formula  symmetry  system  method  remark  result
Mg3Tl4Al2  No. 12  -  r2SCAN meta-GGA  -  electronic density of states near the Fermi level (within about 0.4 eV) 0.369 states/eV per atom
BaZn5  No. 63  -  r2SCAN meta-GGA  -  unit-cell edge length a 10.78 Å; b-axis length 8.290 Å; unit-cell parameter c 5.272 Å
Si7C3  No. 119  neutral C vacancy defect (site 2 of 2), 50-atom host supercell  r2SCAN meta-GGA  -  mean outward displacement of first-shell atoms from the defect site -0.010 Å; displacement d_max of the most displaced host atom 0.218 Å
La4IrSe2S  No. 10  Te incorporated on the Se sublattice (site 2 of 2), sublattice concentration 1/8  r2SCAN meta-GGA  -  electronic density of states near the Fermi level (within about 0.4 eV) 0.675 states/eV per atom
NbPd2  No. 71  (010)-oriented surface, 11.7 Å thick film  r2SCAN meta-GGA  -  workfunction 4.33 eV
MoNiCu2  No. 99  (110)-oriented surface, 9.1 Å thick film  r2SCAN meta-GGA  -  surface energy per unit area 2.34 J/m2
Sr6Pt2Pd  P-31m  -  DFT-LDA  doubtful: it includes the strain energy of another functional's geometry  ΔEf -0.49 eV/atom
TaWSe3Te  No. 44  neutral Te on the Se site (site 2 of 3), 24-atom host supercell  rVV10  -  electronic density of states near the Fermi level (within about 0.4 eV) 0.521 states/eV per atom